| formula | space group | system | theory | remark | defect formation energy [eV] | measured |
|---|---|---|---|---|---|---|
| simple cubic Ge | Pm-3m, No. 221 | neutral vacancy (VGe), 32-atom cell, μi = μi(pure element) | PET-MAD-S 1.6 (machine-learned potential) | - | 0.58 | Ge (Fd-3m): vacancy formation energy = 2 eV (quenching) |
| tetragonal MoGe2 | - | neutral carbon interstitial (C_{i}), Ge-rich environment, 27 atoms per supercell | SevenNet-l3i5 (machine-learned potential) | - | 2.77 | - |
| GeSi5C6 | P3m1, No. 156 | neutral copper interstitial (Cu_{i}), 48-atom cell, μi = μi(pure element) | SevenNet-0 (machine-learned potential) | - | 3.59 | - |
| TaWSSe3 | P3m1, No. 156 | neutral vacant tungsten site (VW), 24-atom cell, μi = μi(pure element) | PET-OMAD-S (machine-learned potential) | doubtful: it includes the strain energy of another functional's geometry | 4.98 | - |
| Ti3HfCN3 | R3m | neutral Hf vacancy, 32-atom cell, from the pure elements | PBE | - | 4.64 | - |
| beta-Ge3N4 | - | neutral vacant germanium site (VGe), N-rich environment, 28 atoms per supercell | PBEsol | - | 8.97 | - |
| La5Bi3 | P63/mcm, No. 193 | neutral boron interstitial (B_{i}), La-rich environment, 32 atoms per supercell | PBE | - | 0.04 | - |
| NiS | P-3m1 | neutral N interstitial, 36-atom cell, Ni-rich | PBEsol | doubtful: it includes the strain energy of another functional's geometry | 1.66 | - |
| HfSn3O8 | C222 | neutral Hf interstitial, 36-atom cell, from the pure elements | r2SCAN+rVV10 | doubtful: it includes the strain energy of another functional's geometry | 0.69 | - |
| hcp Ru | P63/mmc, No. 194 | neutral ruthenium self-interstitial (Ru_{i}), 36-atom cell, μi = μi(pure element) | GFN1-xTB (tight binding) | - | 7.26 | - |
| ordered Ga0.4Al0.6As | Cm, No. 8 | neutral vacant aluminum site (VAl) (site 2 of 3), 30-atom cell, μi = μi(pure element) | SevenNet-0+D3(BJ) (machine-learned potential) | - | 2.60 | - |
| ordered InGa0.5Al0.5O3 | P-6m2, No. 187 | neutral gallium-on-indium antisite (GaIn), 30-atom cell, μi = μi(pure element) | SevenNet-l3i5 (machine-learned potential) | - | -0.34 | - |